Calculated properties

a mean-field microkinetic model on optB88-vdW//rev-vdW-DF2 (worse than guessing on published processes) gives Cu(hfac)2/(CH3)3CNH2 thermal ALD of Cu on Cu(111) (doses: 10 Pa for 2 s then 100 Pa for 10 s, with 5 s purges, hfac: hexafluoroacetylacetonate) (remark: this model missed its lab check; the precursor already loosens a ligand as it lands; the model has no sink for the precursor's carbon, so any that stays limits growth; no growth of Cu, with solid C favoured; that may be false, as this functional puts deposition too far uphill) a net Cu growth per cycle (200 °C) of 0.00 atoms/nm², a net Cu growth per cycle (300 °C) of 0.00 atoms/nm² and a net Cu growth per cycle (400 °C) of 0.00 atoms/nm². r2SCAN+rVV10 gives the band of the antisymmetric W-F stretch of F bonded to W (one mode per cell) at the reacting site after the step O-H* + WF6 → O-WF5* + HF on amorphous InGaZnO4 with 6.9 OH/nm² (1.2 nm² cell) (remark: one small patch, and a learned potential made the glass; the product may have lower forms) a mean length of the stretching bonds of 1.908 Å, a Cartesian force constant between the bond's two atoms (along the bond) of 17.4 eV/Å² and a share of the named motion in the band of 75 %. PBEsol with a finer k-mesh on r2SCAN+rVV10 geometries gives a shorted capacitor of polar (Pca21) HfO2 (001) between Rh(111) electrodes (8 cation planes thick, fcc Rh strained to fit the film, abrupt single-domain model, polarization counted from cubic fluorite) (remark: the same calculation in r2SCAN+rVV10 missed its lab check; the electrode is strained by up to 5.8%; includes any change in the interface's bonding) a change in the electron barrier on polarization switching (pointing away from the electrode minus toward it) of -0.68 eV. transition-state theory on rev-vdW-DF2//r2SCAN+rVV10 gives the etch step CHF3(g) → CHF2 (on 3 W) + F (on 3 W) (CHF3 breaking its C-F bond) on WC(0001) with W termination, clean (0.88 nm² cell) (remark: not checked against measurements) a log10 of the rate of crossing the barrier in s⁻¹ (from the gas at 1 Torr, per free site, 25 °C) of -13.7, a log10 of the rate of crossing the barrier in s⁻¹ (from the gas at 1 Torr, per free site, 250 °C) of -6.5, a log10 of the rate of crossing the barrier in s⁻¹ (from the gas at 1 Torr, per free site, 600 °C) of -2.4, a log10 of the rate constant of crossing the barrier in s⁻¹ (from the adsorbed state, 25 °C) of -5.4 and a log10 of the rate constant of crossing the barrier in s⁻¹ (from the adsorbed state, 250 °C) of 2.5. r2SCAN+rVV10 predicts that the reaction Sn-O + HF → Sn-F + H-O of one molecule with one Sn-O bond in ZnSnO3 in the amorphous state (at the bond with the lowest transition state found) (remark: barely checked against measurements; a learned potential made the glass; probably about 0.2 eV too low, to judge by coupled cluster on molecules; the search is unsure in glasses with a metal; the molecule may have easier ways to react; the attacked bond doesn't fully break) has an activation barrier (from the molecule's lowest state beside the bond) of 0.25 eV. HSE06 (partly with r2SCAN force constants) + T-matrix predicts that In replacing Si in beta-trisilicon tetranitride (charge -1) (remark: not checked against measurements; the defect's scattering is probably a little low; a charged defect's resonance can depend on the cell's size; this method makes the pure crystal's conductivity far too high) has a lowest resonant phonon-scattering frequency (sharp or broad, from the scattering phase shifts) of 3.5 THz. r2SCAN+rVV10 predicts that perovskite BaZrO3 with 1 Zn substituting for Zr and 1 O vacancy per 8 formula units (lowest arrangement found, stress-free, space group Cm) (remark: not checked against measurements; its symmetry isn't settled) has a largest displacement of O from its ideal site of 0.18 Å. r2SCAN with HSE06 band edges predicts that Mo replacing Al in AlInP2 [P-4m2, #115] (remark: a further charge may be stable) has a highest stable charge of 1 e and a lowest stable charge of -1 e. r2SCAN on r2SCAN+rVV10 geometries gives a substrate-free Hf0.5Zr0.5O2 film 6 cation layers thick, cut parallel to the (001) plane of the tetragonal P42/nmc crystal (indexed on a 3.6 × 3.6 × 5.2 Å cell, Hf and Zr in alternate planes, with 2 × (O replaced by 2 F) on each face per 26 Å² cell) (remark: not checked against measurements; the bare film is only metastable; it may have no barrier to the lower form; only metastable) an energy change from the bare film (per O replaced by 2 F, taking up HF and giving off H2O, negative if favorable) of -1.954 eV. rev-vdW-DF2 gives adsorbed AlH(CH3) on Al-terminated Ni2Al3(10-11) a net Bader charge on the adsorbate of -0.39 e, a work function change on adsorption (one adsorbate per 1.21 nm²) of 0.20 eV and a highest harmonic wavenumber of the adsorbate of 3013 cm-1. PBEsol on rescaled r2SCAN geometries predicts that a free-standing (010) nanofilm (thickness 0.62 nm) of titanium disilicide [Fddd, #70] (with a the shortest axis and c the longest, 9 atomic layers, both faces Si-terminated and cut 0.72 Å above the next Ti layer, with 4.9 O atoms/nm² adsorbed in an ordered layer on the top face) (remark: this method missed its lab check on elements' work functions) has a work function (mean of the top and bottom faces) of 4.84 eV. r2SCAN+rVV10 predicts that the band of the Si-O stretch of O bonded to Hf and Si (mixed with the symmetric Hf-O stretch of O bonded to Hf and Si; the higher in wavenumber of 2 such; one mode per cell) at the reacting site after the step O-H* + O-HfCl3* → (O)2HfCl2* + HCl (earlier: HfCl4 binds at O-H and loses Cl as HCl) on Si(100)-(2×1), with one OH and one H on each dimer, and every OH on the same side of the row (1.2 nm² cell) (remark: the product may have lower forms) has a mean length of the stretching bonds of 1.670 Å, a Cartesian force constant between the bond's two atoms (along the bond) of 20.0 eV/Å² and a share of the named motion in the band of 67 %. ωB97M-V/C-PCM//B3LYP-D4 gives the aqueous cleavage of the Si-O bond of Si(CH3)2-O in the ring Si(CH3)2O(SiH2O)3 (a cluster model of a low-k organosilicate) by water (helped by H3PO4) (3 further explicit waters, etchant at 1 mol/L, direct path with no adduct) (remark: this method missed its lab check; the change with temperature is unreliable) a log10 of the Eyring rate per bond in s⁻¹ (80 °C, 1 mol/L of etchant) of -5.4 and a log10 of the Eyring rate per bond in s⁻¹ (160 °C, 1 mol/L of etchant) of -3.8. DFT-PBEsol gives the band of the O-H stretch of OH bonded to Si (the lower in wavenumber of 2 such; one mode per cell) at the reacting site after the step Y-O-H* + HfCl4 → Y-O-HfCl3* + HCl (earlier: YCp3 binds at O-H and loses Cp as CpH, then H2O replaces the grafted group's Cp with OH, releasing CpH (twice)) on α-cristobalite SiO2(101) with a single-silanol density of 4.9 nm⁻² (1.6 nm² cell) (remark: not checked against measurements; another conformer than in r2SCAN+rVV10; one OH had gained or lost an atom beforehand, which the equation doesn't show; the product may have lower forms; rough, from few k-points) an infrared intensity (per cell, summed over both in-plane directions) of 74 km/mol. r2SCAN on r2SCAN+rVV10 geometries predicts that a surface Al atom (bonded to 5 O; 2.5 Å below the adsorbate-free surface's top heavy atom) beside reacted InMe3 (split into C2H6In (on O) and CH3 (on Al)) on bare non-crystalline Al2O3 (coverage 0.90 per nm²) (remark: one small patch, and a learned potential made the glass; other products may be lower) has a Bader charge of Al (ground state) of 2.50 e and a Bader charge of Al (with the core hole, counting its charge) of 2.94 e. DFT-HSE06 predicts that Nb replacing Hf next to Mg replacing Hf in monoclinic hafnium dioxide [P2_1/c, #14] (charge -2, spin 1/2, about C1 symmetry, nucleus: O with 1 Nb at 1.92 Å, 1 Mg at 2.05 Å and 1 Hf at 2.08 Å, 1.92 Å from the atom with the most spin) has an isotropic ¹⁷O hyperfine coupling a of 3.39 MHz, an axial ¹⁷O hyperfine coupling b (A∥ = a + 2b) of -6.03 MHz, a quadrupole coupling eQVzz/h of ¹⁷O of 2.02 MHz, a field-gradient asymmetry η of 0.34, a net spin on the atom (in its Voronoi cell) of 0.030 electrons and a net p spin on the atom (in its PAW sphere) of 0.003 electrons.